r2SCAN run on LiCoP (space group Pnma), (101) surface, no spin finished: E_vac − E_F = 3.45 eV